DFT results

Within r²SCAN, indium-doped wurtzite AlN (25% of cation sites) with dopants only in alternate basal planes (Al36In12N48 supercell, zero stress) is found to have a static dielectric tensor component ε_11 = ε_22 at constant strain (3 ∥ c) of 8.86 and a clamped static relative permittivity along the c axis of 9.78.

a Si vacancy near the interface of SiO2 on 4H-SiC(11-20) (in 4H-SiC, d = 5.3 Å from interface 2, site CN = 4 (C)) was studied in TASK (remark: one site in one model; a metastable level in HSE06; the defect moves or rebonds away from this site; the same calculation in HSE06 missed its lab check), where its E_t − E_v (+1/-1), 4H-SiC equals 1.30 eV.